Calculated properties

CeCoSb2 (space group P4/nmm) was studied in r2SCAN, where its bulk modulus equals 50 GPa.

Within r2SCAN, Cu2MgSiS4 (space group Pmn21) is found to have a bulk modulus of 80 GPa.

Ba(VO)2(AsO4)2 (space group P21/c) was studied in r²SCAN+U, where its bulk modulus equals 59 GPa.

Na3BN2 (space group P21/c) was studied in r2SCAN, where its bulk modulus equals 51 GPa.

Within r²SCAN+rVV10, Ag8Cu8Zn7HfSn8Se32 (space group P1) is found to have a bulk modulus of 55 GPa.

Within r²SCAN+U, MgNi3O4 (space group Pm-3m) is found to have a bulk modulus of 201 GPa.

Within r2SCAN, ScNb2Al4 (space group I4/mmm) is found to have a bulk modulus of 124 GPa.

Within r²SCAN+rVV10, yttrium dodecaboride (space group Fm-3m) is found to have a bulk modulus of 225 GPa.

ZrFeSi2 (space group Cmce) was studied in r2SCAN, where its bulk modulus equals 140 GPa.

Within r2SCAN, MgAg2Cd (space group Fm-3m) is found to have a bulk modulus of 81 GPa.

Within r2SCAN, aluminium trichloride (space group C2/m) is found to have a bulk modulus of 17 GPa.

Within r²SCAN+rVV10, Pb8Sn7IrTe16 (space group Cm) is found to have a bulk modulus of 36 GPa.

SrTiSi3O9 (space group P-6c2) was studied in r2SCAN, where its bulk modulus equals 122 GPa.

Within r2SCAN, IrPdB (space group Fdd2) is found to have a bulk modulus of 249 GPa.

Within r2SCAN, CaPd2In7 (space group I4/mmm) is found to have a bulk modulus of 65 GPa.

Within r²SCAN+U, Li12Fe3Ge(HPO4)4(PO4)4 (space group P-1) is found to have a bulk modulus of 71 GPa.